First-principles data

SiO$_{2}$(101) (α-cristobalite, 4.9 single silanols/nm²), loss peak (mostly the O-H stretch of hydrogen-bonded OH bonded to La and Si; the lower in wavenumber of 2 such) in the infrared difference spectrum (after less before, reacting groups only, field normal to the surface, 20 cm-1 line width) of the step La-O-H* + Hf(NMe2)4 → La-O-Hf(NMe2)3* + HNMe2 (earlier: LaCp3 binds at O-H and loses Cp as CpH, then H2O replaces the grafted group's Cp with OH, releasing CpH (twice)), 1.6 nm² supercell by r2SCAN+rVV10 (remark: not checked against measurements; other bonds also changed, which the equation doesn't show; the product may have lower forms) -> integrated IR intensity of a single line as high as the loss peak, per cell 340 km/mol